Simulation summary

According to vdW-DF-cx, Li4HI3 (Pm-3m) (remark: doubtful: the cell and its end members may not have kept one structure) has an E_mix (ref. LiH and LiI, both Fm-3m) of 180.1 meV per atom.